Calculated properties

Q: What does HSE06 give for Ca2Cu2AsSb (P-6m2) (+1.2% biaxial strain in the (10-10) plane)?
A: The average volume per atom is 22.3 A^3/atom.

Task: estimate the PET-OMAD-S (machine-learned potential) result for RbTaSCl$_{4}$ (C2) ((010) plane strained biaxially by +1%).
Answer: average volume per atom 27.5 A^3/atom

Task: estimate the CHGNet 0.3.0 (machine-learned potential) result for Ba$_{2}$AuIn$_{3}$ (Cm) ((001) plane strained biaxially by +3%).
Answer: average volume per atom 32.9 A^3/atom

Task: estimate the r2SCAN+rVV10 result for K$_{2}$NaLiZn$_{2}$O$_{4}$ (Cm).
Answer: average volume per atom 13.9 A^3/atom

Task: estimate the SevenNet-0 (machine-learned potential) result for Ba$_{2}$ScBiO$_{6}$ (R$\bar{3}$) ((0001) plane strained biaxially by +2%).
Answer: average volume per atom 15.8 A^3/atom

Task: estimate the HSE06+D3(BJ) result for C$_{2}$F$_{6}$S (P2$_{1}$/m) (at p = 2 GPa).
Answer: average volume per atom 12.4 A^3/atom

Q: What does rSCAN give for AuCu$_{2}$Mg (I$\bar{4}$m2, No. 119)?
A: The average volume per atom is 14.4 A^3/atom.

Q: What does rev-vdW-DF2 give for TiCu$_{2}$Si (P4/mmm)?
A: The average volume per atom is 13.3 A^3/atom.

Task: estimate the MACE-MPA-0 (machine-learned potential) result for RbLiCl2 (Cmcm).
Answer: average volume per atom 28.1 A^3/atom

Task: estimate the PBEsol result for Mg$_{2}$CdZn$_{2}$Se$_{5}$ (R3m) ((0001) plane strained biaxially by +1%).
Answer: average volume per atom 25.3 A^3/atom

Task: estimate the HSE06 result for Lu2OSeF2 (R-3m).
Answer: average volume per atom 14.9 A^3/atom

Q: What does Tersoff (force field) give for Si3C (Pmn21) (-1.5% biaxial strain in the (100) plane)?
A: The average volume per atom is 14.0 A^3/atom.